1. PuNiC2 (Amm2): DFT (r2SCAN) TDDFT absorption depth at 30.4 nm 14.5 nm, TDDFT absorption depth at 58.4 nm 9.1 nm, reflectance at a wavelength of 30.4 nm from time-dependent density functional theory 2.15 %, reflectance at a wavelength of 58.4 nm from time-dependent density functional theory 7.4 %